Compound	Symmetry	Method	ρλ along the worst axis [×10⁻¹⁶ Ω m²]
BiSc4Te3	I4/mmm	r2SCAN+rVV10	22.3